With PBEsol, we obtain for an α-In2Se3-type monolayer of Ga2S3 (at +4% biaxial strain, relaxed from a polar start, fourfold metal below and sixfold above) (remark: not checked against measurements) a valence band edge referenced to the upper vacuum level of -7.001 eV and a conduction-band minimum (CBM) measured from the upper-surface vacuum level of -5.624 eV.
Calculations on CF3CFCl⁻ formation by electron attachment to gas-phase C2F5Cl with loss of a neutral fluorine atom (parent molecule: chloropentafluoroethane) with ωB97M-V//ωB97X-D3(BJ) (remark: not checked against measurements) yield a thermochemical reaction threshold ΔE(0 K) of 2.89 eV.
With r2SCAN-D4//ωB97X-D3(BJ), we obtain for the gas-phase ion-pair formation e⁻ + HfPhCl3 → HfCl3⁺ + Ph⁻ + e⁻ (remark: not checked against measurements) a thermochemical reaction threshold ΔE(0 K) of 10.55 eV.
With HSE06 on r2SCAN geometries, we obtain for the undissociated screw dislocation in elemental silicon [Fd-3m] (Burgers vector 1/2⟨110⟩, line along ⟨110⟩, core structure: glide set, reconstructed with a double period, dipole array with cores 19 Å apart) (remark: the same calculation in r2SCAN missed its lab check; the lowest core is split in two, so its energy depends on the cell) a dislocation core energy difference from the r2SCAN lowest-energy core reconstruction of 0.086 eV/Å.